Simulation summary

| crystal | case | functional | quadrupole coupling eQVzz/h of ⁶⁹Ga [MHz] | net spin on the atom (in its Voronoi cell) [electrons] |
|---|---|---|---|---|
| GaN | missing gallium atom paired with a substitutional germanium impurity at the gallium site, charge 0, spin 1, about C1 symmetry, nucleus: Ga with 4 N at 1.93 to 1.96 Å, 3.33 Å from the atom with the most spin | DD-PBE0 on HSE06 geometries | 11.3 | -0.004 |